Calculated properties

With RPBE on r²SCAN geometries, we obtain for Ge_Ta in a-Ru50Ta50 (average over sites) (remark: the same calculation in r2SCAN missed its lab check; a learned potential made the glass; only 1 site gave a value; sites were chosen for an easy hop of the host's atom) a ΔQ relative to Ta self-diffusion (ΔEm − Eb, vacancy mechanism, Eb > 0 for attraction) of -1.23 eV.